{"formula": "P on the Si site at the coincidence interface between the (110) face of tetragonal MoSi2 and two graphene layers", "case": "solute on the most compressed Si site, 0.71 nm² per solute atom, 4:13 surface-cell match, 13.9° rotation, graphene strain 2.1% and 1.8%", "xc": "r2SCAN+rVV10", "remark": "not checked against measurements; an idealized interface, with no sites tried inside the graphene", "E_seg relative to a substitutional site in bulk MoSi2 (negative if bound) [eV]": -0.20}
{"formula": "As substituting for Si at the (211) twin boundary in C11b MoSi2", "case": "substituting for Si 2.5 Å from the boundary plane, one solute atom per 0.85 nm²", "xc": "DFT (r2SCAN)", "remark": "not checked against measurements", "E_seg relative to a substitutional site in bulk MoSi2 (negative if bound) [eV]": -0.12}
{"formula": "Sb_Si substitutional defect at the coincidence-site interface of tetragonal-phase MoSi2(110) and Ti-terminated TiN(111)", "case": "solute on the most open Si site, one per 0.71 nm², 4:9 cell match, 0.1° rotation, TiN strain 0.9% and 0.6%", "xc": "DFT (r2SCAN)", "remark": "not checked against measurements; an idealized interface, with no sites tried inside the TiN", "E_seg relative to a substitutional site in bulk MoSi2 (negative if bound) [eV]": -0.50}
{"formula": "C substituting for Si at the coincidence interface of tetragonal MoSi2(110) with N-terminated WC-type TaN(0001)", "case": "one solute atom per 0.71 nm², matched at 4:9 surface cells, rotated by 0.1°, TaN strained by 2.8% and 2.5%", "xc": "RPBE", "remark": "not checked against measurements; an idealized interface, with no sites tried inside the TaN", "minimum segregation energy over all sites, relative to a substitutional site in bulk MoSi2 (negative if bound) [eV]": -1.83}
{"formula": "manganese substituted on an Mo site at the coincidence interface of tetragonal MoSi2(110) with Si-terminated 3C-polytype SiC(111)", "case": "1 solute per 0.71 nm², 4:9 surface unit cell match, twist angle 0.1°, SiC strain -2% and -2.3%", "xc": "DFT (r2SCAN)", "remark": "not checked against measurements; an idealized interface, with no sites tried inside the SiC", "minimum segregation energy over all sites, relative to a substitutional site in bulk MoSi2 (negative if bound) [eV]": -1.23}
{"formula": "copper substituted on an Si site at the coincidence interface of tetragonal MoSi2(110) with titanium(0001)", "case": "0.71 nm² of interface per solute atom, supercell with 4:9 surface cells, rotation angle 0.1°, in-plane strains in Ti of 2.8% and 2.5%", "xc": "DFT (r2SCAN)", "remark": "not checked against measurements; an idealized interface, with no sites tried inside the Ti; a lower structure may exist; a lower, rearranged form isn't counted", "minimum segregation energy over all sites, relative to a substitutional site in bulk MoSi2 (negative if bound) [eV]": 0.09}
{"formula": "boron substituted on an Si site at the coincidence interface of tetragonal MoSi2(110) with ruthenium(0001)", "case": "1.24 nm² of interface per solute atom, supercell with 7:19 surface cells, rotation angle 4.2°, in-plane strains in Ru of 1.6% and 1.3%", "xc": "DFT (PBEsol)", "remark": "not checked against measurements; an idealized interface, with no sites tried inside the Ru", "minimum segregation energy over all sites, relative to a substitutional site in bulk MoSi2 (negative if bound) [eV]": -0.60}
{"formula": "substitutional Ru on a Mo site at the tetragonal MoSi2(110)/β-Si3N4(0001) coincidence interface", "case": "1 solute per 0.53 nm², 3:1 surface unit cell match, twist angle 29.9°, Si3N4 strain 3.1% and 2.8%", "xc": "DFT (PBEsol)", "remark": "not checked against measurements; an idealized interface, with no sites tried inside the Si3N4", "minimum segregation energy over all sites, relative to a substitutional site in bulk MoSi2 (negative if bound) [eV]": -2.28}